Computed values

YRhB2O6 (P2/c, monoclinic) by r²SCAN -> D_calc 4.94 g/cm3, energy relative to the most stable decomposition products 75 meV atom⁻¹, cohesion energy 6.39 eV per atom
Fe4YSi2 (Pnnm, orthorhombic) by r²SCAN -> ΔE_f -0.39 eV per atom